Simulation summary

amorphous-phase InGaZnO₄, O atom (bonded to 1 In and 2 Ga; 2.85 Å from the defect) at interstitial H (charge -1; as H on metal; nearest metals In at 1.8 Å, In at 2.0 Å, Ga at 3.0 Å, Ga at 3.0 Å and In at 3.1 Å)
functional: r2SCAN
remark: not checked against measurements; a learned potential made the glass; usually not the lowest form at this charge; includes a lasting rearrangement of the glass; without the cell's charged background, about 0.2 eV higher per unit of positive charge; with the core hole its sign may differ
O 1s BE shift (initial state only) vs. mean O BE of the defect-free film: 0.14 eV
O 1s binding energy shift without final-state effects, relative to the same atom in the absence of the defect: -0.28 eV

amorphous phase of In-Ga-Zn-O with 1:1:2 cation stoichiometry, O atom (bonded to 1 In, 1 Ga and 1 Zn; 2.61 Å from the defect) at interstitial H (charge -1; as a hydroxyl; nearest metals Ga at 2.4 Å, In at 2.6 Å, Zn at 2.9 Å, Ga at 3.1 Å and Ga at 3.3 Å)
functional: r2SCAN
remark: not checked against measurements; a learned potential made the glass; metals trap two of the electrons, and in HSE06 such forms are almost never as stable as charge +1; includes a lasting rearrangement of the glass; without the cell's charged background, about 0.2 eV higher per unit of positive charge; with the core hole its sign may differ
O 1s BE shift (initial state only) vs. mean O BE of the defect-free film: -0.31 eV
O 1s binding energy shift without final-state effects, relative to the same atom in the absence of the defect: -0.14 eV

amorphous phase of In-Ga-Zn-O with 10:1:1 cation stoichiometry, O atom (bonded to 3 In; 3.80 Å from the defect) at an O vacancy (charge 0; the missing O was bonded to 4 In; nearest metals In at 1.9 Å, In at 2.1 Å, In at 2.3 Å, In at 2.3 Å and In at 3.4 Å)
functional: r2SCAN
remark: not checked against measurements; a learned potential made the glass; with the core hole its sign may differ
O 1s BE shift (initial state only) vs. mean O BE of the defect-free film: -0.31 eV
O 1s binding energy shift without final-state effects, relative to the same atom in the absence of the defect: -0.19 eV

amorphous phase of In-Ga-Zn-O with 3:1:1 cation stoichiometry, O vacancy holding one H (charge +1)
functional: r2SCAN
remark: not checked against measurements; a learned potential made the glass; without the cell's charged background, about 0.2 eV higher per unit of positive charge; with the core hole its sign may differ; some sites include a lasting rearrangement of the glass
defect-induced change in the average initial-state 1s binding energy of the same oxygen atoms within 4 Å of the defect (mean across 12 sites): 0.11 eV
initial-state O 1s core-level shift (CLS) in binding energy, averaged over O within a 4 Å radius of the defect versus the same atoms in the pristine host, lowest among 12 defect sites: -0.04 eV
initial-state chemical shift of the O 1s binding energy (average for neighbouring O atoms up to 4 Å from the defect, relative to their own defect-free values, upper end of the range over 12 sites): 0.20 eV

amorphous phase of In-Ga-Zn-O with 2:1:1 cation stoichiometry, O atom (bonded to 1 In and 3 Zn; 3.12 Å from the defect) (the higher in shift of 2 such) at interstitial H (charge -1; as H on metal; nearest metals Zn at 1.6 Å, In at 2.1 Å, Ga at 2.7 Å, Zn at 2.8 Å and In at 3.2 Å)
functional: r2SCAN
remark: not checked against measurements; a learned potential made the glass; usually not the lowest form at this charge; without the cell's charged background, about 0.2 eV higher per unit of positive charge; with the core hole its sign may differ
O 1s BE shift (initial state only) vs. mean O BE of the defect-free film: 0.16 eV
O 1s binding energy shift without final-state effects, relative to the same atom in the absence of the defect: 0.24 eV

amorphous phase of In-Ga-Zn-O with 1:3:2 cation stoichiometry, O atom (bonded to 1 In, 1 Ga and 1 Zn; 3.58 Å from the defect) at interstitial H (charge +1; as a hydroxyl; nearest metals Zn at 2.4 Å, Zn at 2.5 Å, In at 2.6 Å, Zn at 2.7 Å and Zn at 3.0 Å)
functional: r2SCAN
remark: not checked against measurements; a learned potential made the glass; without the cell's charged background, about 0.2 eV higher per unit of positive charge; with the core hole its sign may differ
O 1s BE shift (initial state only) vs. mean O BE of the defect-free film: -0.52 eV
O 1s binding energy shift without final-state effects, relative to the same atom in the absence of the defect: -0.03 eV

a-In-Ga-O (cation ratio In:Ga = 1:2), O atom (neighbours Ga at 1.83 Å (which has 4 O), In at 2.05 Å (5 O), In at 2.14 Å (6 O); 2.39 Å from the defect) at an O vacancy holding two H (charge 0; as two H on metals; the missing O was bonded to 4 Ga; nearest metals Ga at 1.6 Å, Ga at 2.1 Å, Ga at 2.3 Å, Ga at 2.3 Å and Ga at 3.2 Å)
functional: r2SCAN
remark: not checked against measurements; a learned potential made the glass; with the core hole its sign may differ
O 1s BE shift (initial state only) vs. mean O BE of the defect-free film: -0.13 eV
O 1s binding energy shift without final-state effects, relative to the same atom in the absence of the defect: -0.74 eV

a-In-Ga-O (cation ratio In:Ga = 2:1), O atom (bonded to 2 In and 1 Ga; to 3 In and 1 Ga without the defect; 2.87 Å from the defect) at an O vacancy (charge +2; the missing O was bonded to 1 In and 2 Ga; nearest metals Ga at 2.1 Å, In at 2.4 Å, Ga at 2.6 Å, In at 3.3 Å and In at 3.3 Å)
functional: r2SCAN
remark: not checked against measurements; a learned potential made the glass; without the cell's charged background, about 0.2 eV higher per unit of positive charge; with the core hole its sign may differ
O 1s BE shift (initial state only) vs. mean O BE of the defect-free film: 0.31 eV
O 1s binding energy shift without final-state effects, relative to the same atom in the absence of the defect: 0.12 eV